Computed values

* reduced-density amorphous InGaZnO₄ (ρ = 4.75 g cm⁻³), O atom (bonded to 2 In, 1 Ga and 1 Zn at 1.95 to 2.29 Å), defect-free, quenched sample 4: HSE06 on r²SCAN geometries (remark: such values missed their lab check; a learned potential made the glass) quadrupole coupling C_Q of ¹⁷O 3.27 MHz